First-principles data

r²SCAN run on KLaHf2O6 (P4/mmm) (remark: doubtful: two programs disagree under PBEsol) finished: hole mass (harmonic mean over directions) = 1.331 m_e
PBEsol run on LuIn2AuO6 (P-1) (remark: without LO-TO splitting) finished: highest zone-center phonon frequency = 629 cm-1